Simulation summary

[r2SCAN] glassy InGaZnO4, Ga atom (neighbours O at 1.82, 1.85, 1.86 and 1.92 Å; nearest metal Zn at 2.86 Å; 4.12 Å from the defect) at an O vacancy (charge +1; the missing O was bonded to 2 In and 1 Ga; nearest metals In at 1.7 Å, Ga at 1.9 Å, In at 2.3 Å, Ga at 3.7 Å and Ga at 3.7 Å) (remark: not checked against measurements; a learned potential made the glass; this method's Ga and In couplings were 30 to 70% too small in two measured radicals; the isotropic part lacks core polarization; this form is never the stable one in HSE06): a_iso for ⁶⁹Ga = 63.2 MHz, ⁶⁹Ga principal HFCC (smallest in magnitude) = 60.3 MHz, intermediate-magnitude ⁶⁹Ga A-tensor principal component = 60.5 MHz, ⁶⁹Ga hyperfine coupling A_zz (largest-magnitude principal value) = 68.9 MHz
[r2SCAN] glassy Ga2O3, Ga atom (neighbours O at 1.81, 1.84, 1.85 and 1.87 Å; nearest metal Ga at 2.76 Å; 4.87 Å from the defect) at an O vacancy (charge +1; the missing O was bonded to 2 Ga; nearest metals Ga at 1.9 Å, Ga at 2.9 Å, Ga at 3.1 Å, Ga at 3.4 Å and Ga at 3.5 Å) (remark: not checked against measurements; a learned potential made the glass; this method's Ga and In couplings were 30 to 70% too small in two measured radicals; the isotropic part lacks core polarization; this form is never the stable one in HSE06): a_iso for ⁶⁹Ga = 21.6 MHz, ⁶⁹Ga principal HFCC (smallest in magnitude) = 20.1 MHz, intermediate-magnitude ⁶⁹Ga A-tensor principal component = 20.9 MHz, ⁶⁹Ga hyperfine coupling A_zz (largest-magnitude principal value) = 23.8 MHz
[r2SCAN] amorphous Ga-Zn mixed oxide with a molar Ga-to-Zn ratio of 5:1, Ga atom (neighbours O at 1.78, 1.82, 1.88 and 1.88 Å; nearest metal Ga at 2.98 Å; 4.59 Å from the defect) at an O vacancy (charge +1; the missing O was bonded to 2 Ga and 1 Zn; nearest metals Ga at 1.9 Å, Ga at 1.9 Å, Zn at 2.6 Å, Ga at 3.1 Å and Ga at 3.3 Å) (remark: not checked against measurements; a learned potential made the glass; this method's Ga and In couplings were 30 to 70% too small in two measured radicals; the isotropic part lacks core polarization; this form is never the stable one in HSE06): a_iso for ⁶⁹Ga = 59.1 MHz, ⁶⁹Ga principal HFCC (smallest in magnitude) = 55.2 MHz, intermediate-magnitude ⁶⁹Ga A-tensor principal component = 55.9 MHz, ⁶⁹Ga hyperfine coupling A_zz (largest-magnitude principal value) = 66.2 MHz